Simulation summary

DD-PBE0 on HSE06 geometries gives the complex formed by a Mg substitutional on Si and a Si-on-C antisite defect in 4H-SiC (4H polytype, charge -1, spin 1/2, on the quasi-cubic site of C and the quasi-cubic site of Si, about C3v symmetry, nucleus: Mg with 4 C at 2.03 to 2.41 Å and 4 Si at 2.40 to 2.64 Å, part of the defect, 2.4 Å from the atom with the most spin) (remark: the isotropic part lacks core polarization) an isotropic part of the ²⁵Mg hyperfine tensor of 2.63 MHz and an axial component b of the ²⁵Mg hyperfine tensor (A∥ = A_iso + 2b) of -2.52 MHz.

r2SCAN on HSE06 geometries predicts that the complex formed by a F substitutional on O and a Mg vacancy defect in MgO (charge +2, spin 3/2, about C2v symmetry, nucleus: Mg with 6 O at 2.00 to 2.25 Å, 2.25 Å from the atom with the most spin, mean of 2 alike) (remark: HSE06, which gave the structure, may spread the hole too far; the isotropic part lacks core polarization) has an isotropic part of the ²⁵Mg hyperfine tensor of 1.50 MHz and an axial component b of the ²⁵Mg hyperfine tensor (A∥ = A_iso + 2b) of -0.20 MHz.

PBEsol on HSE06 geometries gives the Mg–vacancy pair in C (space group Fd-3m) (charge -3, spin 1/2, about Ci symmetry, nucleus: Mg with 6 C at 2.05 to 2.07 Å, part of the defect, 2.06 Å from the atom with the most spin) (remark: not a gapped ground state in this method; the isotropic part lacks core polarization) an isotropic part of the ²⁵Mg hyperfine tensor of 4.14 MHz and an axial component b of the ²⁵Mg hyperfine tensor (A∥ = A_iso + 2b) of -0.17 MHz.

HSE06 predicts that Mg on Zr's site next to N on O's site in monoclinic ZrO2 (space group P21/c) (charge 0, spin 1/2, on the O site with 3 Zr at a mean 2.09 Å, about C1 symmetry, nucleus: Mg with 6 O at 2.01 to 2.30 Å and 1 N at 2.39 Å, part of the defect, 2.39 Å from the atom with the most spin) (remark: the isotropic part lacks core polarization) has an isotropic part of the ²⁵Mg hyperfine tensor of 2.90 MHz and an axial component b of the ²⁵Mg hyperfine tensor (A∥ = A_iso + 2b) of -0.28 MHz.

DD-PBE0 on HSE06 geometries gives Ge on Al's site next to Mg on Al's site in wurtzite AlN (space group P63mc) (charge +1, spin 1/2, about Cs symmetry, nucleus: Mg with 4 N at 1.99 to 2.20 Å, part of the defect, 2.2 Å from the atom with the most spin) (remark: the isotropic part lacks core polarization) an isotropic part of the ²⁵Mg hyperfine tensor of 7.97 MHz and an axial component b of the ²⁵Mg hyperfine tensor (A∥ = A_iso + 2b) of -2.11 MHz.

PBEsol on HSE06 geometries gives the complex formed by a B substitutional on Ga and a Mg substitutional on Ga in GaN (charge 0, spin 1/2, about C1 symmetry, nucleus: Mg with 4 N at 2.03 to 2.13 Å, part of the defect, 3.81 Å from the atom with the most spin) (remark: the isotropic part lacks core polarization) an isotropic part of the ²⁵Mg hyperfine tensor of 0.23 MHz and an axial component b of the ²⁵Mg hyperfine tensor (A∥ = A_iso + 2b) of -0.07 MHz.

DD-PBE0 on HSE06 geometries gives the complex formed by a Ge substitutional on Ga and a Mg substitutional on Ga in monoclinic Ga2O3 (charge +1, spin 1/2, on the Ga site with 4 O at a mean 1.84 Å and the Ga site with 6 O at a mean 2.00 Å, about C1 symmetry, nucleus: Mg with 6 O at 1.99 to 2.11 Å, part of the defect, 2.1 Å from the atom with the most spin) (remark: the isotropic part lacks core polarization) an isotropic part of the ²⁵Mg hyperfine tensor of 1.46 MHz and an axial component b of the ²⁵Mg hyperfine tensor (A∥ = A_iso + 2b) of -0.21 MHz.

HSE06 predicts that the complex formed by a C substitutional on O and a Mg substitutional on Hf in polar orthorhombic HfO2 (space group Pca21) (charge +1, spin 1/2, on the O site with 3 Hf at a mean 2.10 Å, about C1 symmetry, nucleus: Mg with 6 O at 1.96 to 2.34 Å and 1 C at 2.22 Å, part of the defect, 2.22 Å from the atom with the most spin) (remark: the electron may be partly the host's own; the isotropic part lacks core polarization) has an isotropic part of the ²⁵Mg hyperfine tensor of 0.36 MHz and an axial component b of the ²⁵Mg hyperfine tensor (A∥ = A_iso + 2b) of -0.75 MHz.

PBEsol on HSE06 geometries predicts that the complex formed by a B-on-N antisite defect and a Mg substitutional on B in hexagonal BN (at the measured lattice, charge 0, spin 1/2, about C1 symmetry, nucleus: Mg with 3 N at 1.92 to 2.15 Å, part of the defect, 2.28 Å from the atom with the most spin) (remark: the isotropic part lacks core polarization) has an isotropic part of the ²⁵Mg hyperfine tensor of -18.5 MHz and an axial component b of the ²⁵Mg hyperfine tensor (A∥ = A_iso + 2b) of -1.67 MHz.

HSE06 predicts that the complex formed by a F substitutional on O and a Mg substitutional on Ti in antiferrodistortive SrTiO3 (charge 0, spin 1/2, on the O site with 4 Sr and 2 Ti at a mean 2.49 Å, about C1 symmetry, nucleus: Mg with 5 O at 1.99 to 2.04 Å and 1 F at 2.02 Å, part of the defect, 2.04 Å from the atom with the most spin) (remark: this charge is never the stable one; some of the distortion may be the host's own; the isotropic part lacks core polarization) has an isotropic part of the ²⁵Mg hyperfine tensor of 2.28 MHz and an axial component b of the ²⁵Mg hyperfine tensor (A∥ = A_iso + 2b) of -0.27 MHz.

r2SCAN on HSE06 geometries predicts that the complex formed by a Mg substitutional on Al and a N substitutional on O in corundum (Al2O3) (charge -1, spin 1/2, about C1 symmetry, nucleus: Mg with 5 O at 1.93 to 2.12 Å and 1 N at 2.18 Å, part of the defect, 2.18 Å from the atom with the most spin) (remark: the isotropic part lacks core polarization) has an isotropic part of the ²⁵Mg hyperfine tensor of -2.97 MHz and an axial component b of the ²⁵Mg hyperfine tensor (A∥ = A_iso + 2b) of -1.30 MHz.

r2SCAN on HSE06 geometries predicts that the complex formed by a Mg substitutional on In and a N substitutional on O in bixbyite In2O3 (charge +2, spin 1, on the In site with 6 O at a mean 2.19 Å, about C1 symmetry, nucleus: Mg with 5 O at 1.99 to 2.16 Å and 1 N at 2.33 Å, part of the defect, 2.33 Å from the atom with the most spin) (remark: the isotropic part lacks core polarization) has an isotropic part of the ²⁵Mg hyperfine tensor of 1.61 MHz and an axial component b of the ²⁵Mg hyperfine tensor (A∥ = A_iso + 2b) of -0.14 MHz.

PBEsol on HSE06 geometries predicts that the complex formed by a La substitutional on Hf and a Mg substitutional on Hf in ordered Hf0.5Zr0.5O2 (space group Pc) (polar orthorhombic phase, Hf and Zr in alternate (001) planes, charge 0, spin 1/2, about C1 symmetry, nucleus: Mg with 6 O at 2.00 to 2.27 Å, part of the defect, 3.09 Å from the atom with the most spin) (remark: a lower, rearranged state exists; the isotropic part lacks core polarization) has an isotropic part of the ²⁵Mg hyperfine tensor of 0.18 MHz and an axial component b of the ²⁵Mg hyperfine tensor (A∥ = A_iso + 2b) of -0.11 MHz.